When a-SiO<sub>2</sub>/a-InGaZnO<sub>4</sub> interface with a nearby oxygen vacancy (1.6 Å into the amorphous SiO2 from interface 1) is calculated with TASK (remark: one site in one model; one charge is only metastable; a nearby site is lower; a lower state of another sort isn't counted; the same calculation in HSE06 missed its lab check), the transition level above valence band of amorphous InGaZnO4 (+2/+1) is 3.67 eV.